DFT results

crystal & symmetry & system & theory & remark & result \\
\hline
Ta3In2 & R-3m & at 2 GPa & MVS & - & density of states within about 0.2 eV of the Fermi level 0.546 states/eV per atom \\
ZnSnGePAs & P1, triclinic & -1% (001) biaxial strain & GGA-PBEsol & - & volume 21 Å³/atom \\
BaAs3 & C2/m & -2% uniaxial strain along [001] & GGA-PBEsol & - & density of states within about 0.2 eV of the Fermi level 0.107 states/eV per atom; energy relative to the unstrained cell 1.836 meV/atom; uniaxial stress, positive in tension -1.104 GPa \\
Hf5Mn4Cu & P4/mmm, tetragonal & - & vdW-DF-cx & - & net moment 0.3 μB/atom \\
Ru3PtAl4 & R-3m, rhombohedral & -1.5% (0001) biaxial strain & PET-OMat-S (machine-learned potential) & - & energy relative to the unstrained cell 7.700 meV/atom; mean in-plane stress, positive in tension -6.107 GPa \\
W2HfS2Se4 & P3m1, trigonal & - & HSE06+D3(BJ) & - & calculated band gap 0.0 eV \\
In8P4As3Sb & P3m1 & - & MACE-MPA-0 (machine-learned potential) & - & bulk modulus 56 GPa \\
titanium triselenide & Cmcm, orthorhombic & - & rev-vdW-DF2 & - & energy of formation -0.9 eV/atom \\
Zn2SnGeAs4 & Ama2, orthorhombic & - & PET-OMat-S (machine-learned potential) & - & shear modulus (Hill average) 29.09 GPa; Young's modulus (Hill average) 73.77 GPa; highest zone-centre vibration of the computed cell 253.7 cm⁻¹; energy relative to the I-4 order 25.02 meV/atom; Poisson's ratio (Hill average) 0.268; longitudinal speed of sound in a polycrystal 4.221 km/s \\
Sc5AgS8 & F-43m, cubic & -1% (111) biaxial strain & revPBE0 & - & calculated band gap 3.2 eV \\
ordered MoS1.75Te0.25 & P3m1, trigonal & - & rVV10 & - & energy of formation -0.8 eV/atom \\
Sc3IrRhPb & I4/mmm, tetragonal & - & GAM & - & energy of formation -0.6 eV/atom \\
Sc6PtSe2 & P-62m, hexagonal & - & r²SCAN & - & energy of formation -1.1 eV/atom \\
In2ZrI6 & R-3 & - & HLE17 & doubtful & hole mass (harmonic mean over directions) 0.906 m_e \\
Bi3O4Br & P4/mmm, tetragonal & - & MACE-MPA-0 (machine-learned potential) & - & energy of formation -1.4 eV/atom \\
ordered GeSe0.5Te0.5 & Cm, monoclinic & - & r2SCAN+rVV10 & - & energy of formation -0.1 eV/atom \\